Crystal & Symmetry & System & Method & Remark & Result \\
\hline
trigonal VMoP2(10-10) surface & P-3m1, no. 164 & 8.1 Å film & MS1 & - & work function Φ 4.74 eV \\
HgTeCl & P-1 & sheet, 4 layers & r2SCAN+D3(BJ) & - & average nearest-neighbor distance ⟨dNN⟩ 2.620 Å; vertical distance between the top and bottom atoms 20.54 Å; average layer spacing d_avg 5.763 Å \\
tetragonal La2Sc2Ge2N & I4/mmm, no. 139 & - & BLYP & - & density of states N(E) averaged over approximately EF ± 0.4 eV 0.670 states/eV per atom \\
monoclinic GeS2 & P21/c, no. 14 & - & LDA & - & CBM effective mass 0.57 mₑ \\
trigonal LiRhSe2 & P-3m1, no. 164 & - & N12 & doubtful & average high-frequency dielectric constant 20.32; zero-frequency electronic refractive index (directional average) 4.508 \\
VCr2C2 & Cmc21 & - & PET-OMat-S (machine-learned potential) & - & enthalpy of formation -0.28 eV per atom \\
monoclinic Y2Cr2C3(010) surface & C2/m, no. 12 & 8.4 Å film & HSE06 & doubtful: it includes the strain energy of another functional's geometry & surface energy per unit area 2.01 J m-2 \\
Cd2ZnTe3 & Cc & (010) surface, 6.7 Å film & WC & - & electron affinity χ 3.60 eV \\